hydroxylated anatase TiO2(001), with 4.7 terminal OH per nm², reaction O-H* + Sn(NMe2)4 → O-Sn(NMe2)3* + HNMe2 (first ligand exchange), 1.28 nm² cell | HSE06-D3(BJ)//r2SCAN+rVV10 (remark: not checked against measurements; other bonds change too) | E<sub>rxn</sub> (separated products vs. separated reactants) -1.82 eV | E(adsorbed products) − E(separated reactants), before desorption -2.12 eV | product desorption energy 0.30 eV
the reaction Co(tmeda)* → Co(CH3N(CH3)CH2CHN(CH3)CH3)* + H* on Co/Si-terminated CoSi2(110), tmeda: tetramethylethylenediamine | r2SCAN+rVV10//rev-vdW-DF2 (remark: this method puts whole depositions too far uphill) | reaction energy with each species adsorbed separately -0.47 eV